DFT results

formula & case & method & remark & mixing enthalpy ΔH$_{mix}$ with respect to HfSe$_2$ and HfTe$_2$ in the same 2D structure [meV/atom] \\
\hline
ordered HfTe$_{0.5}$Se$_{1.5}$ & ultrathin sheet & CHGNet 0.3.0 (machine-learned potential) & doubtful: the cell and its end members may not have kept one structure & -10.09 \\